Computed values

| Formula | System | Theory | Remark | Result |
|---|---|---|---|---|
| amorphous Si3N4 surface terminated with 4.3 NH2 and 4.3 NH per nm² | etch step (*N)3Si(NH2) + HF(g) + NH3(g) → (*N)3SiF + NH3(g) + NH3(g) (HF replacing NH2, with NH3 as the proton's relay), Si site with initial Si-N bond lengths of 1.72, 1.75, 1.77 and 1.77 Å, cleavage of the 1.72 Å bond, 1.16 nm² surface cell | RPBE//r2SCAN+rVV10 | r2SCAN+rVV10 missed its lab check on barriers; its edge-sharing tetrahedra may be unusually reactive; one patch of a glass that a learned potential made; one site of one small amorphous model; the barrier may be largely the molecule's release from another site; the surface is metastable, as it has a lower form | energy barrier from the adsorbed reactants to the transition state 1.41 eV |
| α-cristobalite SiO2(101) with 4.9 Si-CH3 per nm² | etch step (*O)3Si(CH3) + HF(g) + NH3(g) → (*O)2SiF(CH3) + *OH + NH3(g) (HF breaking the Si-O back bond, with NH3 as the proton's relay), A_cell = 1.63 nm² | RPBE//r2SCAN+rVV10 | r2SCAN+rVV10 missed its lab check on barriers; the saddle may be that of another motion | energy barrier from the adsorbed reactants to the transition state 1.69 eV; transition-state energy minus the sum of the isolated reactant energies 1.23 eV; reverse barrier from the adsorbed products 0.46 eV; overall reaction barrier, taken as the greatest climb from any state to a later one on the energy profile including desorption 1.69 eV |
| Cl-covered Ge(110) | reaction Ge2H6(g) + Cl* → GeH3* + GeH3Cl(g) (exchange with a surface group; the two bonds swap partners) at a surface Ge atom, in-plane supercell area 1.36 nm² | r2SCAN+rVV10 | not checked against measurements; a higher saddle may lie on the way; includes the strain of a crowded layer; other bonds change too; the products lie above the transition state; the saddle covers only a later part of the step | activation barrier from the adsorbed state 0.60 eV; ΔE‡ measured from the infinitely separated reactants 0.30 eV; energetic span of the reaction path, desorption included (largest rise from any state to a later one) 0.60 eV |